C_O with added H near the a-HfO$_{2}$/a-InGa$_{3}$Zn$_{2}$O$_{8}$ interface, 0.1 Å into the amorphous HfO2 from interface 1 | HISS (remark: one site in one model; one charge is only metastable; includes a wider rearrangement of the stack; its depth differs with its charge; the same calculation in HSE06 missed its lab check) | (+5/+4) charge transition level above the a-InGa$_{3}$Zn$_{2}$O$_{8}$ VBM 5.00 eV | (+1/0) charge transition level above the a-InGa$_{3}$Zn$_{2}$O$_{8}$ VBM 4.92 eV
the aqueous cleavage of the Sn-N bond of SnF3-NHSn(OH)3 (a cluster model of the oxidised surface of a nitride of Sn) by HF2⁻, 3 further explicit waters, etchant at 1 mol/L, a path on which the metal first binds the new group | ωB97M-V/SMD//B3LYP-D4 (remark: this method missed its lab check; includes the metal's uptake of water; the metal may hold too few waters; forms with a further bridge, which can be much lower, were left out) | G(reactant complex) − G(separated reactants) at 25 °C -160.1 kJ/mol | G(TS1) − G(separated reactants) for Sn–F bond formation with H transfer at 25 °C -128.5 kJ/mol | free energy of intermediate 1 (bond not yet cleaved, new ligand other than water bound to the metal) at 25 °C with respect to the separated reactants -206.4 kJ/mol | Gibbs energy of the second transition state relative to the separated reactants (Sn-F forms, Sn-O breaks and H transfer, 25 °C) -144.6 kJ/mol | ΔG(separated reactants → Int2) at 25 °C, with the bond still intact and a new ligand other than water on the metal -232.2 kJ/mol | Gibbs energy of the third transition state relative to the separated reactants (Sn-O forms, Sn-N breaks and H transfer, 25 °C) -123.1 kJ/mol
elementary step N(CH$_{3}$)$_{3}$* → CH$_{3}$N(CH$_{2}$)CH$_{3}$* + H* on D0₂₃-type ZrAl$_{3}$(110) with Al termination | rev-vdW-DF2 | length of the breaking C-H bond in the transition state 1.52 angstrom | modulus of the imaginary harmonic frequency of the transition structure on a rigid slab 1328 cm⁻¹ | net Bader charge of the adsorbate at the transition state -0.78 e | change in forward activation energy on including zero-point energy -0.19 eV
C_O with added H near the a-Al$_{2}$O$_{3}$/a-InGaZn$_{4}$O$_{7}$ interface, 0.3 Å into the amorphous Al2O3 from interface 1 | HISS (remark: one site in one model; one charge is only metastable; the same calculation in HSE06 missed its lab check) | (+1/0) charge transition level above the a-InGaZn$_{4}$O$_{7}$ VBM 3.41 eV
amorphous indium zinc oxide with an atomic In:Zn ratio of 5:1, O atom (bonded to 3 In and 1 Zn at 2.07 to 2.21 Å), defect-free, quenched sample 6 | LAK on r²SCAN geometries (remark: such values missed their lab check; a learned potential made the glass) | C_Q (e²qQ/h) of ¹⁷O 2.58 MHz
hexagonal BN, missing B atom, net spin 2 μB at charge -1 and 1 μB at charge -2 | DFT-HSE06 (remark: one vibration describes it poorly; such barriers missed their lab check, and real ones can be far lower) | Marcus barrier for hole capture in charge state -2 1.66 eV
rhombohedral Sb$_{2}$Te$_{3}$, Ar interstitial | DFT-HSE06 (remark: a lower state may be missing; this method missed its lab check) | only thermodynamically stable charge state 0.00 e
near-interface O vacancy with added NH, for a-HfO$_{2}$ on a-SiO$_{2}$, 0.3 Å into the amorphous HfO2 from interface 1 | DFT-r2SCAN (remark: one site in one model; one charge is only metastable; the glass itself may hold the carrier; the same calculation in HSE06 missed its lab check) | (0/-1) charge transition level above the a-HfO$_{2}$ VBM 4.53 eV
InAlP2 (P-4m2) with Be on 12.5% of the Al sites (1.4×10²¹ cm⁻³), ordered alloy, periodic array of neutral dopants, at the undoped r2SCAN lattice, no spin-orbit coupling | DFT-r2SCAN (remark: the same calculation in HSE06 missed its lab check) | optical mass for E ∥ c in the rigid-band model of the undoped crystal at matched hole density 0.723 mₑ | rigid-band in-plane (⊥ c) optical effective mass of the undoped host at the same hole density 0.680 mₑ
Si(100)-(2×1):H,OH with one of each on every dimer and all OH along the same edge of the row, B atom (bonded to 3 C, and to O of the surface) of intact adsorbed BMe3, coverage 0.85 per nm² | HSE06 ΔSCF on r²SCAN+rVV10 geometries (remark: not checked against measurements; the surface is metastable, as it has a lower form) | core-level B 1s binding-energy shift (relative to B bonded to 3 C in gaseous BMe3) -2.46 eV
4H-SiC(000-1)–H (one H per topmost C) after Cl substitution at 6.1 sites per nm², 0.98 nm² cell | HSE06//r²SCAN+rVV10 (remark: on the hexagonally stacked one of this polytype's two terraces; r2SCAN+rVV10 missed its lab check on level shifts) | E$_{VBM}$ − E$_{vac}$ for the upper half of the slab -6.43 eV | vacuum-referenced CBM projected on the upper half of the slab -3.05 eV
F-terminated m-HfO$_{2}$(-111) (18.3 F nm⁻²), surface F atom (bonded to Hf, and to Al of the adsorbate; 0.1 Å above the adsorbate-free surface's top heavy atom) beside intact adsorbed AlEt3, coverage 0.76 per nm² | r²SCAN ΔSCF on r²SCAN+rVV10 geometries (remark: its lab check passed, but had no case like this; the surface is metastable, as it has a lower form; partly dissociated, with a bond stretched by over 18%; a bond of the surface opens) | F 1s core-level binding energy (CLBE, from the surface's pre-adsorption vacuum level, aligned to one measured peak) 693.11 eV
Mo3Si [Pm-3n], Cd migration by the vacancy mechanism, on Mo's site, paired with a vacancy of Mo | RPBE on r²SCAN geometries (remark: the same calculation in r2SCAN missed its lab check; an upper bound) | extrinsic diffusion activation energy (fixed vacancy concentration) 1.74 eV
Nb on Mo's site beside O on Se's site in free-standing monolayer 2H-MoSe$_{2}$ | DFT-HSE06 | stable charge state at midgap Fermi level -1 e | upper limit of the stable charge-state range 0.00 e | minimum stable defect charge q$_{min}$ -1 e
gaseous SnMe3(OSiMe3), name: trimethyl(trimethylsiloxo)tin | G0W0@ωB97X-D3(BJ)//ωB97X-D3(BJ) (remark: not checked against measurements) | electron binding energy of occupied level 8, numbered downward from the highest with degenerate levels taken together 14.0 eV | electron binding energy of occupied level 9, numbered downward from the highest with degenerate levels taken together 14.3 eV | electron binding energy of occupied level 10, numbered downward from the highest with degenerate levels taken together 14.7 eV | electron binding energy of occupied level 11, numbered downward from the highest with degenerate levels taken together 16.4 eV | electron binding energy of occupied level 12, numbered downward from the highest with degenerate levels taken together 21.9 eV | electron binding energy of occupied level 13, numbered downward from the highest with degenerate levels taken together 22.6 eV
(101) face of alpha-cristobalite SiO$_{2}$ carrying 4.9 hydroxyls per square nanometre as single silanols, V atom (in Cl2H2O2V; bonded to 2 O and 2 Cl, and to O of the surface) of the adsorbed product of the step O-VOCl2* + H2O → O-VCl2(OH)2* (earlier: VOCl3 binds at O-H and loses Cl as HCl), coverage 0.61 per nm² | r²SCAN ΔSCF on r²SCAN+rVV10 geometries (remark: its lab check passed, but had no case like this; its calibration, in a metal, may not carry over; the product may have lower forms; less sure, as electrons probably drifted into a level that the hole pulls down; less sure for a transition metal in a compound) | V 2p3/2 core-level binding energy (CLBE, from the surface's pre-adsorption vacuum level, aligned to one measured peak) 523.97 eV